Simulation summary

## Ba4Bi2O (I4mm, tetragonal)
strained cells' stresses (r2SCAN+rVV10) results
longitudinal modulus, as AMSET was given it: 61 GPa

## LaMo3O6 (P-1, triclinic), temperature: 900, bands: hse06, carriers: electrons, doping: 19
strained cells' stresses (r2SCAN) results
longitudinal modulus, as AMSET was given it: 269 GPa

## BaPo (P63/mmc), temperature: 900, bands: hse06, carriers: electrons, doping: 19
strained cells' stresses (r2SCAN+rVV10) results
longitudinal modulus, as AMSET was given it: 50 GPa

## Li3BaYMg2Sb4 (P3m1, trigonal), temperature: 600, bands: hse06, carriers: electrons, doping: 19
strained cells' stresses (r2SCAN) results
longitudinal modulus, as AMSET was given it: 77 GPa

## alpha-GeTe (R3m, rhombohedral), temperature: 600, bands: hse06, carriers: electrons, doping: 19
strained cells' stresses (r2SCAN+rVV10) results
longitudinal modulus, as AMSET was given it: 75 GPa

## BeTe (F-43m), temperature: 900, bands: hse06, carriers: electrons, doping: 19
strained cells' stresses (r2SCAN+rVV10) results
longitudinal modulus, as AMSET was given it: 118 GPa

## beta-In2S3, temperature: 900, bands: hse06, carriers: holes, doping: 19
strained cells' stresses (r2SCAN) results
longitudinal modulus, as AMSET was given it: 87 GPa

## 6H-SiC
strained cells' stresses (r2SCAN) results
longitudinal modulus, as AMSET was given it: 498 GPa

## CuTcO4 (Cmcm, orthorhombic), temperature: 600, bands: hse06, carriers: holes, doping: 19
strained cells' stresses (r2SCAN+U) results
longitudinal modulus, as AMSET was given it: 61 GPa

## Li2HfTiIr2GeSi (R3m, rhombohedral), temperature: 900, bands: hse06, carriers: holes, doping: 19
strained cells' stresses (r2SCAN) results
longitudinal modulus, as AMSET was given it: 286 GPa

## AuAlSnTe4 (I-4, tetragonal), temperature: 600, bands: hse06, carriers: holes, doping: 19
strained cells' stresses (r2SCAN+rVV10) results
longitudinal modulus, as AMSET was given it: 56 GPa

## Sc4C3 (I-43d, cubic)
strained cells' stresses (r2SCAN) results
longitudinal modulus, as AMSET was given it: 212 GPa